DFT results

| Formula | Space group | Case | Theory | Remark | Result |
|---|---|---|---|---|---|
| Ca-Nb co-doped m-ZrO₂ (P21/c), 6.25 cat% Ca and 12.5 cat% Nb | - | relaxed lattice parameters and positions (zero stress), one Zr₂₆Nb₄Ca₂O₆₄ SQS, no configurational averaging | HSE06 on r²SCAN+rVV10 geometries | not checked against measurements | top of the occupied states relative to that of the polar Pca2_1 phase, anion-aligned -0.05 eV; ΔEC relative to the polar Pca21 phase (aligned at the anions) -0.05 eV |
| zinc-blende SiGe | F-43m | B on Ge's site next to interstitial F, an ordered alloy, charge -1, spin 1/2, about Cs symmetry, nucleus: Si with 4 Ge at 2.36 to 2.41 Å, 2.36 Å from the atom with the most spin, mean of 2 alike | PBEsol on HSE06 geometries | this charge is never the stable one; probably depends on the cell's size; the isotropic part lacks core polarization | A_iso(²⁹Si) -64.4 MHz; ²⁹Si dipolar hyperfine coupling T (A∥ = a_iso + 2T) -2.62 MHz |
| monoclinic HfO2 | P21/c | Al on Hf's site next to Nb on Hf's site, in its lowest form at each charge | DFT-r2SCAN | the supercell may bias an open shell's anisotropy; not checked against measurements | formation energy shift per percent of tensile biaxial (001) strain, q = -1, at EF = EV 198 meV/%; strain coefficient of the formation energy for uniaxial stress along [100], tension positive, charge state q = -1, EF = VBM -9 meV/% |
| amorphous multicomponent oxide with In, Ga and Zn cations in a mole ratio of 2:1:3 | - | O atom (of a hydroxyl; neighbours Zn at 1.94 Å (which has 4 O), Zn at 2.08 Å (4 O); H at 0.971 Å; 0.97 Å from the defect) at an O vacancy holding two H (charge +2; as one H on metal and a hydroxyl; the missing O was bonded to 4 In; nearest metals In at 2.2 Å, In at 2.2 Å, In at 2.5 Å, Zn at 3.0 Å and In at 3.1 Å) | LAK ΔSCF on r²SCAN geometries | a learned potential made the glass; includes a lasting rearrangement of the glass; without the cell's charged background, about 0.2 eV higher per unit of positive charge | O 1s core-level shift (CLS) from the mean O binding energy in the pristine film 1.34 eV |